Crystal & System & Method & Remark & Result \\
\hline
the reaction CH2NH2* → CHNH2* + H* on Si/Ti-terminated Ti5Si3(0001) & - & harmonic transition-state theory on rev-vdW-DF2 & this method missed its lab check on barriers; the program warned about an electronic state; the barrier may be too low, as DFT didn't follow the whole path & log10 of the forward rate coefficient in s⁻¹ at 200 °C 4.6; log10 of the forward rate coefficient in s⁻¹ at 300 °C 6.2; log10 of the forward rate coefficient in s⁻¹ at 400 °C 7.3; log10 of the reverse rate constant in s⁻¹ at 300 °C, per site at unit coverages -1.2 \\
CH3CH(CH3)OH* → CH3CH(CH2)OH* + H* on Ir(111) precovered with 2.9 CH2CHCH2/nm² & lateral cell area: 1.03 nm² & harmonic transition-state theory on optB88-vdW//rev-vdW-DF2 & the same calculation in rev-vdW-DF2 missed its lab check on clean surfaces' barriers; the layer rearranges into a higher form than its reference, and a lower one may exist; may be too fast, as any rise to the separated fragments isn't counted & log10 of the forward rate coefficient in s⁻¹ at 200 °C 2.9; log10 of the forward rate coefficient in s⁻¹ at 300 °C 4.5; log10 of the forward rate coefficient in s⁻¹ at 400 °C 5.7 \\
dissociation step Mo(NH2)(CO)4(ad) → Mo(NH2)(CO)3(ad) + CO(ad) on β-Mo2N(001) with mixed Mo/N termination & - & harmonic transition-state theory on RPBE//rev-vdW-DF2 & a ligand is bound by another atom than usual; the barrier may be far too high, as the path may not begin at the reactant's lowest pose & log10 of the forward rate coefficient in s⁻¹ at 200 °C 9.2; log10 of the forward rate coefficient in s⁻¹ at 300 °C 10.0; log10 of the forward rate coefficient in s⁻¹ at 400 °C 10.6 \\
dissociation of adsorbed Hf(NH3)Cl3 into adsorbed Hf(NH3)Cl2 and Cl on the Hf/N-terminated HfN(100) surface & - & harmonic transition-state theory on r²SCAN+rVV10//rev-vdW-DF2 & the same calculation in rev-vdW-DF2 missed its lab check on barriers & log10 of the forward rate coefficient in s⁻¹ at 200 °C 7.9; log10 of the forward rate coefficient in s⁻¹ at 300 °C 8.7; log10 of the forward rate coefficient in s⁻¹ at 400 °C 9.2; log10 of the reverse rate constant in s⁻¹ at 300 °C, per site at unit coverages 7.8 \\
the reaction Zn(C2H5)F* → Zn(C2H5)* + F* on Pt(111) & - & harmonic transition-state theory on optB88-vdW//rev-vdW-DF2 & the same calculation in rev-vdW-DF2 missed its lab check on barriers & log10 of the forward rate coefficient in s⁻¹ at 200 °C 8.7; log10 of the forward rate coefficient in s⁻¹ at 300 °C 9.4; log10 of the forward rate coefficient in s⁻¹ at 400 °C 9.9; log10 of the reverse rate constant in s⁻¹ at 300 °C, per site at unit coverages 12.3; log10 of the reaction probability per gas-surface collision at 300 °C 0.0 \\
SiHCl3* dissociation into SiHCl2* and Cl* on the Si-terminated (112) surface of tetragonal MoSi2 with 14.5 preadsorbed F atoms per nm² & lateral cell area: 1.24 nm² & harmonic transition-state theory on r²SCAN+rVV10//rev-vdW-DF2 & the same calculation in rev-vdW-DF2 missed its lab check on clean surfaces' barriers; the surface itself rearranges; the layer has a lower arrangement that the search missed; the layer rearranges into a higher form than its reference, and a lower one may exist; may include a further rebuilding of the surface & log10 of the forward rate coefficient in s⁻¹ at 200 °C -24.1; log10 of the forward rate coefficient in s⁻¹ at 300 °C -17.8; log10 of the forward rate coefficient in s⁻¹ at 400 °C -13.4 \\
Rh(100): cyclo[C(CH2O)CHCHCHCH]* → cyclo[C(CH2)CHCHCHCH]* + O* & - & harmonic transition-state theory on r²SCAN+rVV10//rev-vdW-DF2 & the same calculation in rev-vdW-DF2 missed its lab check on barriers & log10 of the forward rate coefficient in s⁻¹ at 200 °C 2.6; log10 of the forward rate coefficient in s⁻¹ at 300 °C 4.6; log10 of the forward rate coefficient in s⁻¹ at 400 °C 6.0; log10 of the reverse rate constant in s⁻¹ at 300 °C, per site at unit coverages -0.1 \\
the reaction Al(C2H5)* + H* → Al* + C2H6* on Al-terminated Ni2Al3(10-11) & - & harmonic transition-state theory on RPBE//rev-vdW-DF2 & - & log10 of the forward rate constant in site⁻¹ s⁻¹ at 200 °C and unit coverages -5.1; log10 of the forward rate constant in site⁻¹ s⁻¹ at 300 °C and unit coverages -1.9; log10 of the forward rate constant in site⁻¹ s⁻¹ at 400 °C and unit coverages 0.3; log10 of the reverse rate constant in s⁻¹ at 300 °C, per site at unit coverages -1.3 \\